Crystal & Space group & System & Method & Remark & Result \\
\hline
MoPO4 & No. 63 & - & r2SCAN meta-GGA & - & bulk modulus B0 102 GPa \\
Lu-Ta-Ru-Sn compound LuTaRu4Sn2 & No. 166 & (11-20) face & r2SCAN meta-GGA & - & γ_surf 2.1 J m⁻² \\
copper scandium sulfide Cu2Sc3S3 & No. 139 & (110) face & r2SCAN meta-GGA & perhaps lowered by a distortion & γ_surf 0.5 J m⁻² \\
BaMn2O4 & I41/a & - & r2SCAN meta-GGA & - & shear elastic modulus 30 GPa; Young's modulus of elasticity 83 GPa \\